Calculated properties

Task: estimate the MACE-MPA-0 (machine-learned potential) result for neutral Va_Ge (next to 4 Ge) in Ge7C (space group P-43m) (32-atom cell, C-rich).
Answer: formation energy 1.16 eV

Task: estimate the hybrid DFT (HSE06) result for Mg2CdZnSe4 (space group I-42m).
Answer: average electron effective mass 0.17 mₑ

Q: What does optB86b-vdW give for neutral Se_i in ScSbSe2Te (space group P1) (40-atom cell, from the pure elements) (remark: doubtful: it includes the strain energy of another functional's geometry)?
A: The formation energy is 1.05 eV.

Task: estimate the SCAN result for Sb_Se in Pb2SeTe (space group R3m) (1 in 7) (remark: doubtful: it includes the strain energy of another functional's geometry).
Answer: energy of substitution 1.75 eV